## Mg5TaPt6 (Cmmm)
r²SCAN results
permittivity at 633 nm (ε1): -5.7
permittivity at 633 nm (ε2): 25

## C₈H₁₆N₂O₄ (P2₁, no. 4)
r2SCAN+rVV10 results
hole mass (along a): 3.2 m_e
hole mass (along b): 27 m_e